Q: What does one-shot HSE06 on r2SCAN+rVV10 orbitals and geometries give for a free-standing (101) film of 8 cation layers cut from polar orthorhombic (Pca21) Hf0.5Zr0.5O2 (polar axis c, Hf and Zr in alternate planes, with 1 × (O replaced by 2 Cl) on each face per 37 Å² cell) (remark: not checked against measurements; includes the effect of the field from its faces' net charge; it may have no barrier to the lower form; only metastable)?
A: The excess energy per surface area (mean of both faces, relative to the crystal and free HCl and H2O at 0 K) is 0.680 J/m² and the energy relative to the bulk monoclinic (P21/c) phase and free HCl and H2O at 0 K is 261.5 meV per cation.

Q: What does one-shot HSE06 on r2SCAN+rVV10 orbitals and geometries give for a free-standing (001) film of 6 cation layers cut from polar orthorhombic (Pca21) ZrO2 (polar axis c, with 1 HCl taken up on each face per 27 Å² cell, faces named by its polarization as cut) (remark: not checked against measurements; the film left that phase as it relaxed, and what it became depends on the search)?
A: The excess energy per surface area (mean of both faces, relative to the crystal and free HCl at 0 K) is 0.214 J/m² and the energy relative to the bulk monoclinic (P21/c) phase and free HCl at 0 K is 121.8 meV per cation.